First-principles data

crystal	symmetry	case	functional	remark	DOS near EF (about ±0.2 eV) [states/eV per atom]
Mg7Ga	P-6m2	lattice parameters set to Mg7Sn values	DFT-HSE06	doubtful	0.309